Simulation summary

monoclinic AlBSb₂ (space group C2/m, No. 12) by rev-vdW-DF2 => ΔEf 0.33 eV per atom